Computed values

According to HSE06, defect complex of N_O and F near the interface of amorphous Al2O3 on amorphous InGaZnO4 (6.5 Å into the a-InGaZnO4 from interface 1) (remark: one site in one model) has a net spin moment (charge state +1) of 1 μB and a largest Hirshfeld spin of one atom, on N (charge state +1) of 0.64 μB.
According to r2SCAN on r2SCAN+rVV10 geometries, the Fe-on-Li substitutional defect at the 180° ferroelectric domain wall parallel to (11-20) in R3c LiNbO3 (Y wall, defect charged +2, at (0.25, 0.25, 0.25) of the rhombohedral cell of the unpolarized parent, 82 Å² of wall for each defect) (remark: not checked against measurements; uncorrected for its images' field, which can attract the wall) has a barrier for the wall to step through the defect (easier direction) of 0.711 eV, a barrier for the wall to step through the defect (harder direction) of 0.786 eV, a highest overall climb for the wall to pass the defect (easier direction) of 0.790 eV and a highest overall climb for the wall to pass the defect (harder direction) of 0.819 eV.
According to r2SCAN+rVV10, the reaction O-H* + YCp3 → O-Y(C5H5)2* + CpH (first ligand exchange) on OH-terminated α-cristobalite SiO2(101), 4.9 single SiOH/nm² (A = 1.63 nm² per surface cell) has a zero-point correction to the activation barrier (from the adsorbed state) of -0.15 eV, a zero-point correction to the transition-state energy (relative to the separated reactants) of -0.13 eV, a zero-point correction to the adsorption energy before reaction of 0.01 eV and a zero-point correction to the reaction energy (from the separated reactants to the separated products) of -0.05 eV.
According to a collision-limit estimate on CCSD(T)//PBE0-D3(BJ), the gas-phase reaction Sn(NHMe)4 → Sn(NHMe)3 + NHMe (remark: not checked against measurements) has a log10 of an upper bound on the high-pressure rate constant in s⁻¹ (200 °C) of -10.7, a log10 of an upper bound on the high-pressure rate constant in s⁻¹ (300 °C) of -5.4 and a log10 of an upper bound on the high-pressure rate constant in s⁻¹ (400 °C) of -1.7.